| formula | symmetry | functional | remark | ΔH$_{mix}$ relative to LiO (P63/mmc) and NaO (P63/mmc) [meV per atom] |
|---|---|---|---|---|
| ordered Na$_{0.5}$Li$_{0.5}$O | Cmcm, #63 | RPA@r2SCAN | doubtful: it includes the strain energy of another functional's geometry | 99.70 |